Simulation summary

reaction Ru(acac)3* → Ru(acac)2* + acac* on Al-terminated RuAl(100) precovered with 11.2 H per nm², 1.61 nm² cell, acac: acetylacetonate by rev-vdW-DF2 => Ru-O separation at the saddle point for the dissociating bond 3.24 Å, absolute value of the transition-state imaginary frequency, frozen slab 100 cm^-1, Q_ads^TS (Bader, net) -2.46 e, ZPE correction to the forward barrier -0.02 eV